Relaxed structures from a DFT study of the reaction Ni(CO)4* → Ni(CO)3* + CO* on Ni/Si-terminated NiSi(111) precovered with 6.9 CO per nm²

They can include metastable forms and reference structures, such as a clean host or a free molecule. Learned potentials proposed many of the starting structures, and made any amorphous part.

A slab (C8Ni42O8Si48), relaxed in rev-vdW-DF2 with the first 51 atoms held:
106
Lattice="12.2077 0 0 -3.6401 9.4845 0 0 0 25" pbc="T T F"
Si 10.925 0.632 6
Si 5.643 3.794 6
Si 0.36 6.955 6
Ni 10.224 2.833 6.214
Ni 4.942 5.995 6.214
Ni -0.341 9.156 6.214
Si 5.426 0.475 6.349
Si 0.144 3.637 6.349
Si 7.069 6.798 6.349
Si 1.746 1.488 6.425
Si 8.671 4.65 6.425
Si 3.389 7.811 6.425
Ni 3.874 2.291 6.56
Ni -1.409 5.453 6.56
Ni 5.516 8.614 6.56
Si 8.455 1.331 6.774
Si 3.172 4.492 6.774
Si -2.11 7.654 6.774
Ni 6.365 2.25 7.511
Ni 1.083 5.412 7.511
Ni 8.008 8.573 7.511
Ni -0.119 1.743 7.78
Ni 6.806 4.905 7.78
Ni 1.523 8.066 7.78
Si 9.998 2.662 8.517
Si 4.716 5.824 8.517
Si -0.567 8.985 8.517
Ni 2.372 1.702 8.731
Ni 9.297 4.863 8.731
Ni 4.015 8.025 8.731
Si 6.102 0.357 8.942
Si 4.499 2.505 8.866
Si 0.82 3.518 8.942
Si -0.783 5.667 8.866
Si 7.745 6.68 8.942
Si 6.142 8.828 8.866
Ni 8.229 1.16 9.077
Ni 2.947 4.321 9.077
Ni -2.336 7.483 9.077
Si 0.603 0.2 9.291
Si 7.528 3.361 9.291
Si 2.246 6.522 9.291
Ni 10.721 1.119 10.028
Ni 5.438 4.28 10.028
Ni 0.156 7.441 10.028
Ni 4.236 0.612 10.296
Ni -1.046 3.773 10.296
Ni 5.879 6.934 10.296
Si 2.147 1.531 11.033
Si 9.072 4.692 11.033
Si 3.789 7.854 11.033
Ni 6.71 0.56 11.227
Ni 1.437 3.712 11.201
Ni 8.338 6.925 11.258
Si 8.864 1.359 11.39
Si 5.167 2.385 11.421
Si 3.561 4.545 11.372
Si -0.057 5.553 11.429
Si -1.718 7.732 11.351
Si 6.821 8.72 11.537
Ni 0.379 0.044 11.635
Ni 7.305 3.147 11.555
Ni 2.029 6.334 11.63
Si 6.648 5.383 11.845
Si -0.379 2.242 11.867
Si 1.338 8.559 11.859
Ni 4.541 6.293 12.533
Ni 9.755 3.173 12.571
Ni -1.944 5.795 12.604
Ni -0.8 9.453 12.61
Ni 3.257 2.624 12.773
Ni 4.949 8.96 12.841
Si 1.268 3.466 13.52
Si 6.545 0.346 13.588
Si 8.059 6.73 13.628
Ni 5.697 2.498 13.667
Si 1.05 0.706 13.897
Si 7.806 3.247 13.892
Si 4.312 4.351 13.869
Ni 0.559 5.686 13.87
Si -1.032 7.491 13.877
Ni 7.473 9.012 13.898
Si 9.379 1.307 13.968
Si 2.727 6.739 13.951
Ni 6.437 5.172 14.176
Ni 1.068 8.383 14.231
Si 3.955 1.149 14.346
Ni -0.681 2.261 14.267
Si -1.498 4.415 14.261
C 9.695 6.463 14.49
Si 5.237 7.413 14.524
C 3.34 5.276 15.305
O 9.911 5.4 15.42
C 2.354 1.043 15.545
C 0.466 5.517 15.641
C 7.696 8.702 15.639
C 6.577 5.165 15.968
C 1.18 8.48 16.023
C -0.739 2.347 16.055
O 3.233 5.113 16.478
O 2.09 1.104 16.698
O 0.459 5.405 16.786
O 7.897 8.5 16.754
O 6.725 5.144 17.105
O -0.821 2.394 17.198
O 1.31 8.55 17.161
